First-principles data

Task: estimate the HSE06 result for Ni3Pt in I4/mmm.
Answer: calculated VBM–CBM gap 0.00 eV